Simulation summary

[optB88-vdW//rev-vdW-DF2] the reaction H2O* → OH* + H* on Ir(111) precovered with 7.8 CO per nm², 1.03 nm² cell (remark: the same calculation in rev-vdW-DF2 missed its lab check on clean surfaces' barriers; the layer rearranges into a higher form than its reference, and a lower one may exist): ETS − EIS, with the adsorbed reactant as initial state = 0.92 eV, activation barrier for the back reaction starting from separately adsorbed products = 0.55 eV, TS energy vs. gas-phase reactant = 0.60 eV